First-principles data

Calculations on Pb2SeTe in R-3m with PET-OMat-S (machine-learned potential) (remark: without LO-TO splitting) yield a highest zone-center phonon of 119 cm-1. Calculations on TiV in Cmmm with DFT-LDA (remark: without LO-TO splitting) yield a highest zone-center phonon of 184 cm-1.